DFT results

[HSE06 (partly with r2SCAN force constants) + T-matrix and Boltzmann transport] m-zirconium(IV) oxide, Sn incorporated on the Zr sublattice (Sn(Zr)), neutral, 1e20 defects/cm³ (remark: the same calculation in r2SCAN missed its lab check; the host's anharmonic force constants fit less well than usual): mean phonon-defect scattering rate from the force-constant change alone (1.5 THz) = 1.5 ns⁻¹, mean phonon-defect scattering rate from the force-constant change alone (2 THz) = 5.6 ns⁻¹, mean phonon-defect scattering rate from the force-constant change alone (3 THz) = 46 ns⁻¹, mean phonon-defect scattering rate from the force-constant change alone (4 THz) = 34 ns⁻¹, mean phonon-defect scattering rate from the force-constant change alone (6 THz) = 20 ns⁻¹, mean phonon-defect scattering rate from the force-constant change alone (8 THz) = 33 ns⁻¹
[LAK on r2SCAN geometries] amorphous In-Ga-Zn oxide (In:Ga:Zn = 4:1:1), In atom (neighbours O at 2.15, 2.16, 2.18, 2.26, 2.28 and 2.31 Å; nearest metal In at 3.14 Å; 2.4 Å from the defect) at an O vacancy holding one H (charge 0; as H on metal; the missing O was bonded to 1 In and 2 Ga; nearest metals In at 1.9 Å, Zn at 2.0 Å, In at 2.4 Å, In at 2.5 Å and Ga at 3.4 Å) (remark: not checked against measurements; a learned potential made the glass; the structure isn't a minimum in HSE06; the isotropic part lacks core polarization; this form is never the stable one in HSE06): isotropic ¹¹⁵In hyperfine coupling = -38.3 MHz, principal ¹¹⁵In hyperfine value (smallest in size) = -36.9 MHz, principal ¹¹⁵In hyperfine value (middle in size) = -38.4 MHz, principal ¹¹⁵In hyperfine value (largest in size) = -39.8 MHz
[r2SCAN+rVV10] (11-20)-cut slab of B4 (wurtzite, P63mc) GaN with 10 cationic layers and vacuum on both sides, at +2% biaxial strain, bare (remark: not checked against measurements; the k-mesh can miss a band edge): electron affinity (from the bulk band edge, mean of both faces) = 4.07 eV
[HSE06 on r2SCAN+rVV10 geometries] zinc-blende GaN doped with 6.25% Ca on the cation sublattice and compensated by 2.08% vacancies on the N sublattice, stress-free, one quasi-random Ga45Ca3N47 cell (remark: this method missed its lab check): calculated band gap (counting any defect levels) = 1.2 eV